Simulation summary

Task: estimate the r²SCAN result for atomic Na incorporated interstitially in a-C:H ([H] = 36 at.%) (net charge 0, mean of the cells) (remark: the glass is a bond-switching model; charge or spin leaves the guest in some cells).
Answer: QTAIM charge of Na at the transition state of migration 0.87 e, net spin moment at the transition state of migration 1 μ_B, d_min(Na–X), X = any atom, migration saddle point 1.94 Å and E_strain(TS) of the amorphous host, migration 0.88 eV

Task: estimate the ωB97M-V/SMD//B3LYP-D4 with 12 explicit outer waters and a learned potential's vibrations result for the aqueous conversion of [NbO(OH)4(H2O)]⁻ (octahedral, singlet) to [NbO(OH)4]⁻ (square pyramidal, singlet) (balanced by liquid water) (remark: not checked against measurements; unsure by about 10 kJ/mol).
Answer: standard Gibbs energy change at 25 °C 17.0 kJ/mol

Task: estimate the r2SCAN+rVV10//rev-vdW-DF2 result for SiH4 adsorbed on the (010) surface of ScSi with mixed Sc/Si termination (lattice parameters c < a < b) (remark: the same calculation in rev-vdW-DF2 missed its lab check on binding energies).
Answer: adsorption Gibbs free energy ΔG_ads(T, p) at T = 200 °C and p = 10 Pa, harmonic approximation -0.10 eV, adsorption Gibbs free energy ΔG_ads(T, p) at T = 300 °C and p = 10 Pa, harmonic approximation 0.13 eV and adsorption Gibbs free energy ΔG_ads(T, p) at T = 400 °C and p = 10 Pa, harmonic approximation 0.35 eV

Task: estimate the ωB97M-V//ωB97X-D3(BJ) result for dissociative electron ionisation of an isolated CH2FCl molecule into CH2Cl⁺, atomic fluorine and 2 outgoing electrons.
Answer: thermochemical threshold at 0 K 13.36 eV